DFT results

With r2SCAN, we obtain for PdAuIn2 (P4/mmm) (P = 10 GPa) a change in volume of -7.321 %.
Calculations on KRbH2F4 (I422) (P = 8 GPa) with r2SCAN yield a change in volume of -15.74 %.
With HSE06, we obtain for SrNiF6 (R-3m) (at 8 GPa) a change in volume of -9.841 %.
With r2SCAN, we obtain for ordered Sn0.75Ge0.25O2 (P-4m2) (P = 2.5 GPa) a change in volume of -1.412 %.
Calculations on Ti2Co (I4/mmm) (at 4 GPa) with r2SCAN yield a change in volume of -2.715 %.
With r2SCAN, we obtain for ZrSiC2 (P3m1) (P = 2.5 GPa) a change in volume of -1.460 %.
Calculations on Na3In3SeS5 (P31m) (at 1.5 GPa) with HSE06 yield a change in volume of -2.826 %.
Calculations on ordered Ga0.5Al0.5N (P4/nmm) (P = 10 GPa) with r2SCAN yield a change in volume of -3.507 %.
Calculations on YScIn2N4 (R-3m) (P = 15 GPa) with PBEsol yield a change in volume of -6.766 %.
Calculations on NbIrCo (P6_3/mmc) (P = 12 GPa) with r2SCAN yield a change in volume of -3.811 %.
Calculations on NbMo2Se2Te4 (P3m1) (at 1.5 GPa) with r2SCAN+rVV10 yield a change in volume of -3.802 %.
With r2SCAN, we obtain for Ga4AlN5 (I-4m2) (at 8 GPa) a change in volume of -3.648 %.